Computed values

* an adlayer of CH3 on Al-terminated NiAl(100), 1.0 nm² cell: RPBE//rev-vdW-DF2 (remark: not checked against measurements) mean adsorption energy (per adsorbate, negative for favorable adsorption) at a surface density of 11.0 nm⁻² -1.43 eV
* an adlayer of CO on Al/Cu-terminated θ-CuAl2(101), 1.41 nm² cell: optB88-vdW//rev-vdW-DF2 (remark: not checked against measurements; at best metastable in rev-vdW-DF2; a forced packing, past saturation) mean adsorption energy (per adsorbate, negative for favorable adsorption) at a surface density of 15.6 nm⁻² -0.53 eV
* an adlayer of chd on Rh(100), 1.82 nm² cell, chd: 1,3-cyclohexadiene: optB88-vdW//rev-vdW-DF2 (remark: not checked against measurements; at best metastable in rev-vdW-DF2) mean adsorption energy (per adsorbate, negative for favorable adsorption) at a surface density of 1.1 nm⁻² -2.58 eV
* MoO2(ads) on Mo(111), slab area 1.2 × 10⁻¹⁴ cm² per cell: rev-vdW-DF2 (remark: not checked against measurements) mean adsorption energy (per adsorbate, negative for favorable adsorption) at a surface density of 8.3 nm⁻² -6.30 eV, mean adsorption energy (per adsorbate, negative for favorable adsorption) at a surface density of 10.0 nm⁻² -6.05 eV, mean adsorption energy (per adsorbate, negative for favorable adsorption) at a surface density of 10.8 nm⁻² -5.91 eV, mean adsorption energy (per adsorbate, negative for favorable adsorption) at a surface density of 11.6 nm⁻² -5.66 eV